First-principles data

r²SCAN+rVV10 gives the reaction Hf(OiPr)4 → C12H27HfO4* + H* (by C-H scission; Hf(OiPr)4 = tetraisopropoxohafnium) at a full inhibitor layer of aniline (bound by aniline → C6H6N* + ½ H2; 1.9 per nm²), less one molecule per cell, on bare Ru(0001) surface (lateral cell area: 1.57 nm²) a qB(reacting Ru, TS) from Bader charge analysis of 0.06 e, a qB(reacting C, TS) from Bader charge analysis of 0.45 e and a qB(reacting H, TS) from Bader charge analysis of -0.06 e.